DFT results

At the hybrid DFT (HSE06) level, Sb substituting for Sn in BaGaSnH in P3m1 (1 in 9) (remark: doubtful) shows a ΔE_sub of 0.18 eV. At the DFT (LDA) level, Bi substituting for Ag in chalcopyrite AgAlS2 in I-42d (1 in 8) (remark: doubtful: it includes the strain energy of another functional's geometry) shows a ΔE_sub of 2.34 eV. According to r2SCAN+SOC, a Cd_Sn center (site 1 of 3) in Sn6Nb6Ca in P6/mmm (site fraction 1/12) (remark: doubtful: it includes the strain energy of another functional's geometry) has a ΔE_sub of 1.45 eV. At the hybrid DFT (HSE06) level, a Si_Ga center (site 2 of 3) in AlGa3In4Sb8 in Cm (site fraction 1/6) (remark: doubtful) shows a ΔE_sub of 1.56 eV. At the PET-OMat-S (machine-learned potential) level, a Nb_Ta center in WTa in P4/nmm (site fraction 1/16) shows a ΔE_sub of 0.09 eV. According to DFT-PBEsol, a Mg_In center in InPt2ScSr in I-4m2 (site fraction 1/5) has a ΔE_sub of 0.12 eV. At the hybrid DFT (HSE06) level, a S_N center in InZr2N MAX phase (site fraction 1/8) (remark: doubtful: it includes the strain energy of another functional's geometry) shows a ΔE_sub of 1.30 eV. According to r2SCAN+rVV10, a Ge_Hg center in montroydite (mercury monoxide) (site fraction 1/16) has a ΔE_sub of -1.69 eV. At the PET-OMAD-S (machine-learned potential) level, a Be_Mg center in Hg2MgTe3 in Imm2 (site fraction 1/5) shows a ΔE_sub of 1.03 eV. At the r2SCAN+D3(BJ) level, a Te_Zr center in zirconium trisulphide (ZrS3) in P2_1/m (site fraction 1/8) shows a ΔE_sub of 6.63 eV. According to PET-MAD-S 1.6+D3(BJ) (machine-learned potential), a Cu_Ag center in chalcopyrite silver selenogallate (site fraction 1/10) has a ΔE_sub of -0.02 eV. According to DFT (r2SCAN), a Sb_Sn center (site 2 of 3) in Sn6Pd6Ca in C2/m (site fraction 1/12) has a ΔE_sub of 0.28 eV. According to r2SCAN+D3(BJ), I substituting for Te (site 3 of 3) in MgZn2Te3 in Cc (1 in 18) has a ΔE_sub of 1.52 eV. According to r2SCAN+rVV10, a Te_Se center in MoW3S6Se2 in Imm2 (site fraction 1/4) has a ΔE_sub of 0.99 eV. According to DFT (r2SCAN), a Hf_La center in Pd2LaSb2 in Cmme (site fraction 1/6) has a ΔE_sub of 3.64 eV. According to DFT-PBEsol, an Ag_K center in RhKRb2F6 in Fm-3m (site fraction 1/4) has a ΔE_sub of 4.00 eV. At the MACE-MPA-0 (machine-learned potential) level, Cu substituting for Sb in rhombohedral Sb in R-3m (1 in 32) shows a ΔE_sub of 1.01 eV. At the DFT-PBEsol level, an As_P center in NiIrCaP2 in I-4m2 (site fraction 1/10) shows a ΔE_sub of 0.67 eV. At the optB88-vdW level, Ga substituting for Si (8-fold site) in BaPd6Si4 in P-6m2 (1 in 12) (remark: doubtful: it includes the strain energy of another functional's geometry) shows a ΔE_sub of -0.40 eV. According to DFT-PBEsol, Pd substituting for Pt in PtAg2Cu3 in Cm (1 in 9) has a ΔE_sub of 0.09 eV. At the DFT (LDA) level, a Zn_Mg center (4-fold site) in Mg9Si5 in P6_3/m (site fraction 1/18) (remark: doubtful: it includes the strain energy of another functional's geometry) shows a ΔE_sub of 0.31 eV. At the OFR2 level, a Zn_Pt center in NiPtRhW in I-4m2 (site fraction 1/8) (remark: doubtful: it includes the strain energy of another functional's geometry) shows a ΔE_sub of 0.88 eV. At the PET-OMat-S (machine-learned potential) level, Pb substituting for Al in Pd3Al in I4/mcm (1 in 8) shows a ΔE_sub of 1.87 eV. At the SevenNet-0 (machine-learned potential) level, a Se_S center (next to 6 Y) in Y2SrS3 in P-3m1 (site fraction 1/12) shows a ΔE_sub of 0.46 eV.